* Ba2Ti2N3F3 (Cm): PBE shortest distance from F to its first shell of neighbours 2.071 Å, longest distance from F to its first shell of neighbours 2.148 Å
* TlInBi2F8 (Cm): PBE shortest distance from F to its first shell of neighbours 2.165 Å, longest distance from F to its first shell of neighbours 2.477 Å
* sodium chromium iron fluoride Na₂CrFeF₆ (C2/m, #12): PBE shortest distance from F to its first shell of neighbours 1.969 Å, longest distance from F to its first shell of neighbours 2.347 Å
* monoclinic CuF2 (P21/c): PBE (remark: not the ground state) shortest distance from F to its first shell of neighbours 1.950 Å, longest distance from F to its first shell of neighbours 1.960 Å